Calculated properties

When SmAuBi2 (P4/nmm) is calculated with r2SCAN+rVV10, the formation enthalpy is -0.64 eV per atom.

We ran HSE06 on VCl4 (P-1) and found that its calculated smallest direct gap is 2.12 eV.

When the 121Sb Mössbauer spectrum of CsRbCd2Sb2 (P-3m1) is calculated with r2SCAN+rVV10, the Sb isomer shift δ (vs. InSb) is 0.89 mm/s, the antimony nuclear quadrupole coupling e²Qq is 8.05 mm/s, the Vzz at the Sb nucleus is -18.4 ×10²¹ V/m² and the asymmetry parameter η of the Sb EFG tensor is 0.00.

We ran r2SCAN+rVV10 on triclinic ZrF4·3H2O (P-1, #2) and found that its stiffness coefficient c11 is 65.5 GPa, its stiffness coefficient c12 is 14.3 GPa, its stiffness coefficient c13 is 34.2 GPa, its stiffness coefficient c22 is 59.4 GPa, its stiffness coefficient c23 is 51.7 GPa and its stiffness coefficient c33 is 101 GPa.